1. TiB2(0001)/YB4(100) stack: r²SCAN+rVV10 work per unit area to separate the interface into two free surfaces 3.34 J/m2, shortest distance across the interface 1.83 Å, ΔΦ (TiB2 relative to YB4) 2.42 eV
2. Nb2O5(100)/SiC(110) [F-43m] stack: r²SCAN+rVV10 work per unit area to separate the interface into two free surfaces 2.01 J/m2, shortest distance across the interface 1.44 Å, dipole-induced potential shift at the interface 0.02 eV
3. InSb(110)/LaRhO3(001) stack: r²SCAN+rVV10 work per unit area to separate the interface into two free surfaces 1.20 J/m2, shortest distance across the interface 2.03 Å, dipole-induced potential shift at the interface -0.27 eV
4. SrPd5(0001)/HoS(100) stack: r²SCAN+rVV10 work per unit area to separate the interface into two free surfaces 2.82 J/m2, shortest distance across the interface 2.56 Å, ΔΦ (SrPd5 relative to HoS) 2.69 eV
5. Pm-3m TlBr(100) on P4mm PbTiO3(100): r²SCAN+rVV10 work per unit area to separate the interface into two free surfaces 0.57 J/m2, shortest distance across the interface 2.68 Å, dipole-induced potential shift at the interface -0.75 eV
6. interface between Pt3Sn(111) and Nb2O5(100) (B-type pentoxide structure): r²SCAN+rVV10 (remark: this method failed a lab check: a work of adhesion's change between two substrates) reversible work per unit area to separate the interface into two free surfaces 0.99 J/m2, adhesion work (no more than twice the surface energy of the metal) 0.99 J/m2, contact angle θ 115 °
7. R-3m GeSb2Te4(0001) on P-43m Cu3TaS4(110): r²SCAN+rVV10 work per unit area to separate the interface into two free surfaces 0.49 J/m2, shortest distance across the interface 2.48 Å, dipole-induced potential shift at the interface -0.37 eV
8. interface between Fe(110) and Y2SiO5(001) (X2 oxyorthosilicate structure): r²SCAN+rVV10 (remark: this method failed a lab check: a work of adhesion's change between two substrates) reversible work per unit area to separate the interface into two free surfaces 1.36 J/m2, adhesion work (no more than twice the surface energy of the metal) 1.36 J/m2, contact angle θ 122 °
9. orthorhombic BaTiO3(010)/Al2TiO5(010) stack: r²SCAN+rVV10 work per unit area to separate the interface into two free surfaces 1.35 J/m2, shortest distance across the interface 1.84 Å, dipole-induced potential shift at the interface -1.68 eV
10. R32 Ni3Se2(10-11) on Fm-3m Ar(100): r²SCAN+rVV10 (remark: this method failed a lab check: work of separation) work per unit area to separate the interface into two free surfaces 0.14 J/m2
11. SmRh(100)/BaTe(100) stack: r²SCAN+rVV10 (remark: this method failed a lab check: work of separation) work per unit area to separate the interface into two free surfaces 1.54 J/m2
12. FeCo(110)/Ni(110) stack: r²SCAN+rVV10 work per unit area to separate the interface into two free surfaces 4.35 J/m2, shortest distance across the interface 2.27 Å, ΔΦ (FeCo relative to Ni) 0.70 eV
13. OsP2(001)/TiO2(101) [I41/amd] stack: r²SCAN+rVV10 work per unit area to separate the interface into two free surfaces 1.12 J/m2, shortest distance across the interface 1.66 Å, dipole-induced potential shift at the interface -0.02 eV
14. NiGe(101)/TiN(100) stack: r²SCAN+rVV10 work per unit area to separate the interface into two free surfaces 1.90 J/m2, shortest distance across the interface 1.96 Å, ΔΦ (NiGe relative to TiN) 1.91 eV
15. MgGeN2(100)/LiZnN(100) stack: r²SCAN+rVV10 work per unit area to separate the interface into two free surfaces 1.70 J/m2, shortest distance across the interface 1.87 Å, dipole-induced potential shift at the interface 0.28 eV
16. R-3m Ca2AsI(0001) on F-43m AlSb(111)B: r²SCAN+rVV10 work per unit area to separate the interface into two free surfaces 0.31 J/m2, shortest distance across the interface 2.77 Å, dipole-induced potential shift at the interface -0.29 eV